Calculated properties

r²SCAN+rVV10 run on rhombohedral BaTiO3(11-20) on a monoclinic AlGa3N4(010) [wurtzite (11-20)] substrate finished: work of separation = 1.64 J/m², shortest distance across = 1.76 Å
r²SCAN+rVV10 run on rhombohedral Al4C3(0001) on a cubic SrTiO3(100) substrate finished: work of separation = 1.61 J/m², shortest distance across = 1.91 Å, interface dipole = -0.275 eV
r²SCAN+rVV10 run on R-3c Ba3W2O9(01-12) on Fd-3m C(100) finished: work of separation = 0.821 J/m², shortest distance across = 1.28 Å, interface dipole = -2.09 eV
r²SCAN+rVV10 run on hexagonal Ti2GaC(0001) on a cubic SrO(100) substrate (remark: this method failed a lab check: work of separation) finished: work of separation = 0.884 J/m²
r²SCAN+rVV10 run on P-3m1 Sc2C(0001) on Pm-3n V3Ge(111) finished: work of separation = 2.90 J/m², shortest distance across = 2.74 Å, contact potential = 0.0247 eV
r²SCAN+rVV10 run on hexagonal ZnS(10-10) [4H polytype] on a monoclinic InTaO4(11-1) substrate finished: work of separation = 0.803 J/m², shortest distance across = 1.94 Å, interface dipole = 0.308 eV
r²SCAN+rVV10 run on fcc Pt(111) on a rock-salt CdO(100) substrate (remark: this method failed a lab check: work of separation) finished: work of separation = 1.67 J/m²
r²SCAN+rVV10 run on hexagonal WC(11-20) on a tetragonal SnO2(101) substrate, fit 2 (remark: this method failed a lab check: work of separation) finished: work of separation = 3.33 J/m²
r²SCAN+rVV10 run on bcc Cr(111) on a rhombohedral Al2O3(0001) substrate (remark: this method failed a lab check: work of separation) finished: work of separation = 1.89 J/m²
r²SCAN+rVV10 run on tetragonal MgF2(110) on a cubic CaS(100) substrate, fit 2 finished: work of separation = 0.503 J/m², shortest distance across = 2.34 Å, interface dipole = 0.687 eV
r²SCAN+rVV10 run on tetragonal HfSiS(001) on a monoclinic HfO2(10-1) substrate (remark: this method failed a lab check: work of separation) finished: work of separation = 0.884 J/m²
r²SCAN+rVV10 run on cubic NbN(100) on an orthorhombic Ti9Se2(010) substrate finished: work of separation = 2.50 J/m², shortest distance across = 1.97 Å, contact potential = -0.800 eV
r²SCAN+rVV10 run on P63mc ZnS(10-10) [4H polytype] on Pmn21 Cu3AsS4(010) finished: work of separation = 0.614 J/m², shortest distance across = 2.28 Å, interface dipole = 0.251 eV
r²SCAN+rVV10 run on tetragonal BaTiO3(100) on a tetragonal Pb2ZrTiO6(110) [perovskite (100)] substrate finished: work of separation = 2.59 J/m², shortest distance across = 1.98 Å, interface dipole = -2.46 eV
r²SCAN+rVV10 run on Fm-3m BaF2(110) on I-42d CuBSe2(110) finished: work of separation = 0.209 J/m², shortest distance across = 2.93 Å, interface dipole = -0.0794 eV
r²SCAN+rVV10 run on wurtzite-type ZnO(10−10)/Fe(110) interface (remark: this method failed a lab check: a work of adhesion's change between two substrates) finished: work of separation = 2.15 J/m², work of adhesion (at most twice the metal's surface energy) = 2.15 J/m², contact angle = 104 degrees
r²SCAN+rVV10 run on rhombohedral PdCoO2(01-12) on a cubic ZrRh3(110) substrate, fit 2 finished: work of separation = 2.74 J/m², shortest distance across = 2.01 Å, contact potential = 1.30 eV
r²SCAN+rVV10 run on rhombohedral CdCl2(0001) on a cubic PbTe(100) substrate finished: work of separation = 0.238 J/m², shortest distance across = 3.76 Å, interface dipole = -0.0990 eV
r²SCAN+rVV10 run on hexagonal Ru(10-11) on a cubic BAs(110) substrate (remark: this method failed a lab check: work of separation) finished: work of separation = 3.71 J/m²
r²SCAN+rVV10 run on SiC(110) [F-43m] on a half-Heusler TmNiSb(110) substrate finished: work of separation = 2.67 J/m², shortest distance across = 2.03 Å, interface dipole = 1.27 eV
r²SCAN+rVV10 run on Pm-3m SrTiO3(110) on Fd-3m La2Zr2O7(110) finished: work of separation = 1.03 J/m², shortest distance across = 1.99 Å, interface dipole = 0.784 eV
r²SCAN+rVV10 run on cubic K2Se(110) on a monoclinic Ga2Se3(010) substrate finished: work of separation = 0.822 J/m², shortest distance across = 2.37 Å, interface dipole = -1.77 eV
r²SCAN+rVV10 run on orthorhombic SrSn(010) on a tetragonal MgF2(100) substrate (remark: this method failed a lab check: work of separation) finished: work of separation = 0.656 J/m²
r²SCAN+rVV10 run on rhombohedral Bi(01-12) on a tetragonal SrO2(001) substrate (remark: this method failed a lab check: work of separation) finished: work of separation = 0.397 J/m²